{"formula": "Zn2SSe", "sg": "P-4m2", "case": "+2% biaxial strain in the (001) plane", "xc": "DFT (PBE)", "lowest optical-branch frequency at the BZ center (negative for an imaginary mode) [1/cm]": 83.73, "average high-frequency dielectric constant": 6.664, "directionally averaged long-wavelength refractive index": 2.582}
{"formula": "trigonal Al3AsPSb", "sg": "P3m1, No. 156", "case": "+2.25% shear deformation between [0001] and [11-20]", "xc": "r2SCAN meta-GGA", "lowest optical-branch frequency at the BZ center (negative for an imaginary mode) [1/cm]": 58.23}
{"formula": "cubic KNaO", "sg": "F-43m, No. 216", "xc": "PW91", "lowest optical-branch frequency at the BZ center (negative for an imaginary mode) [1/cm]": 157.0}
{"formula": "rhombohedral Li2O6TiW", "sg": "R3, No. 146", "xc": "DFT (PBE)", "lowest optical-branch frequency at the BZ center (negative for an imaginary mode) [1/cm]": 149.0}
{"formula": "rhombohedral AgAl4NiRu2", "sg": "R-3m, No. 166", "xc": "SevenNet-0 (machine-learned potential)", "lowest optical-branch frequency at the BZ center (negative for an imaginary mode) [1/cm]": 84.37}
{"formula": "tetragonal CdHg3Te4", "sg": "P-4m2, No. 115", "xc": "DFT (PBEsol)", "lowest optical-branch frequency at the BZ center (negative for an imaginary mode) [1/cm]": 19.58}
{"formula": "tetragonal MgO4Sn3", "sg": "P4mm, No. 99", "xc": "r2SCAN+rVV10", "lowest optical-branch frequency at the BZ center (negative for an imaginary mode) [1/cm]": 33.77}
{"formula": "trigonal La2O6ScY", "sg": "P-3m1, No. 164", "xc": "MACE-MPA-0 (machine-learned potential)", "lowest optical-branch frequency at the BZ center (negative for an imaginary mode) [1/cm]": -209.6}
{"formula": "cubic Li2O", "sg": "Pn-3m, No. 224", "xc": "DFT (PBE)", "remark": "doubtful", "lowest optical-branch frequency at the BZ center (negative for an imaginary mode) [1/cm]": -41.52}
{"formula": "InSc4N5", "sg": "I4/m", "xc": "r2SCAN meta-GGA", "lowest optical-branch frequency at the BZ center (negative for an imaginary mode) [1/cm]": 170.8, "average high-frequency dielectric constant": 8.716, "directionally averaged long-wavelength refractive index": 2.952}
{"formula": "SnSi3", "sg": "Fmm2", "case": "+0.75% biaxial strain in the (010) plane", "xc": "GFN1-xTB (tight binding)", "lowest optical-branch frequency at the BZ center (negative for an imaginary mode) [1/cm]": 75.97}
{"formula": "orthorhombic K2Se3", "sg": "Cmc2_1, No. 36", "xc": "PBE+D3(BJ)", "lowest optical-branch frequency at the BZ center (negative for an imaginary mode) [1/cm]": 52.90}